adsorbate-free Cu (111) facet, Br atom (bonded to 3 Cu of the surface; one of 2 alike) of reacted GaBr3 (split into BrGa (on Cu) and 2 × Br (on Cu)), adsorption density 1.14 nm⁻²
functional: r²SCAN+rVV10
remark: other products may be lower
smallest r(Br–Cu) to a substrate atom: 2.49 Å
longest Br–Cu bond length to the surface: 2.51 Å
vertical distance above the highest heavy atom of the adsorbate-free surface: 2.1 Å